Calculated properties

At the vdW-DF-C09 level, an Au_{As} center in Cu₃AsS₄ (space group P4̄3m) (1 in 4) (remark: doubtful: it includes the strain energy of another functional's geometry) shows a ΔE_sub of 1.0 eV.

In the lab, BaO (Fm-3m) shows an electron affinity of 1 eV. At the r2SCAN+D3(BJ)-ATM level, a BaO(101̄0) slab (space group P6₃/mmc) (15.6 Å film) shows a CBM depth below vacuum of 0.8 eV.

According to DFT (PBEsol), Co4Ni (space group Immm) has an average volume per atom of 10 Å^3/atom.

Measurements on bulk K2Ag2GeSe4 (orthorhombic) find a band gap of 2.0 eV. At the hybrid DFT (HSE06) level, a K₂Ag₂GeSe₄(010) slab (space group Fddd) (13.7 Å film) shows a theoretical E_g of 2.3 eV.

At the AM05 level, TaRhNi₂ (space group Amm2) shows a DOS near E_F (about ±0.4 eV) of 0.488 states/eV per atom.

At the SevenNet-0+D3(BJ) (machine-learned potential) level, Bi₄Sb₂Se₄Te₅ (space group Cm) shows a formation energy of -0.3 eV per atom.

At the SG4 level, a Sc₂Ni₆Si(0001) slab (space group P3̄m1) (5.3 Å film) shows a WF of 4.6 eV.

According to PET-MAD-S 1.6 (machine-learned potential), Rb at the K position in rhombohedral potassium metaniobate (sublattice concentration 1/7) has a ΔE_sub of 0.4 eV.

At the DFT (PBEsol) level, the (11-20) surface of RhCo2Ni (space group P3m1) (3.8 Å film) shows a WF of 4.6 eV.

At the r2SCAN+D3(BJ)-ATM level, a 2D sheet of ZrSnTe₄ (space group P2/m) (1 layer) shows an energy of cleavage of 0.3 J/m2.

At the DFT (PBEsol) level, Ti substituting for Pb in rock-salt PbTe (space group Fm-3m) (1 in 16) shows a ΔE_sub of 0.7 eV.

At the DFT (PBEsol) level, a neutral Sn vacancy in a sheet of SnTiO3 (30-atom cell) shows a theoretical widest DOS gap near the Fermi level E_F of 2.232 eV and a theoretical energy gap between occupied and unoccupied states of 2.232 eV.

At the r2SCAN+rVV10 level, TiMo₄ (space group R3̄m) shows a theoretical E_g of 0.0 eV.

According to r2SCAN+SOC, a Nb₄V₂Mo₃(112̄0) slab (space group P3̄m1) (6.7 Å film) (remark: doubtful) has a DOS near E_F (about ±0.2 eV) of 1.236 states/eV per atom.

At the DFT (PBEsol) level, a WRhNi₆(100) slab (space group I4/mmm) (9.1 Å film) shows a theoretical E_g of 0.0 eV.

At the SOGGA level, an As_{Ni} center in NiTa₂O₆ (space group P4₂/mnm) (1 in 4) shows a total spin moment per cell of 4.998 μB and a maximum local spin moment of 1.384 μB.